DFT results

Compound  Space group  Case  Method  Remark  Result
Ir8Ag  I4/mmm  -  SevenNet-l3i5 (machine-learned potential)  -  lowest zone-center optical phonon frequency (negative if imaginary) 80.98 1/cm
ScAuTe2  R-3m  cell parameters taken from ScInTe2  SG4  -  density of states within about 0.2 eV of the Fermi energy 0.402 states/eV per atom; mean Fermi speed 3.873 10⁵ m/s
Ni3In2Bi  P63/mmc  -  MACE-MPA-0 (machine-learned potential)  -  bulk modulus 90 GPa
Zr4Ni4Si3Ge  Pm  -  HSE06  -  atomic volume 15 Å^3/atom
AlSn2TaO6  Fm-3m  cell parameters taken from ScSn2TaO6  HSE06  doubtful  imaginary part of the refractive index at 589 nm 0.000
Mo2S2SeTe  -  two-dimensional (2D) nanosheet, +1.6% equibiaxial in-plane strain  PET-OMAD-S (machine-learned potential)  -  E_strained − E_unstrained 6.245 meV/atom; mean in-plane 2D stress (positive = tensile) 1.993 N/m
TiVPb2S8  P-3m1  cell parameters taken from TiVSn2S8  PBEsol+SOC  -  density of states within about 0.4 eV of the Fermi energy 0.390 states/eV per atom; maximum spin magnetic moment on a single atom 1.121 μ_B; largest single-atom μ_orb (magnitude) 0.015 μ_B
Co3AgCu4In4  P3m1  -  PET-OMat-S (machine-learned potential)  -  atomic volume 15 Å^3/atom
Mg2SnS4  P-3m1  -  LDA  -  harmonic average of the effective mass of holes over crystal directions 0.582 m0
TaRh  Pmma  -  SevenNet-l3i5 (machine-learned potential)  -  atomic volume 16 Å^3/atom
K2Cu2STe  Amm2  -  r²SCAN  -  atomic volume 31 Å^3/atom
Ru4Cu  Immm  biaxial ε∥ = +1.2%, (001) plane  PET-OMat-S (machine-learned potential)  -  atomic volume 14 Å^3/atom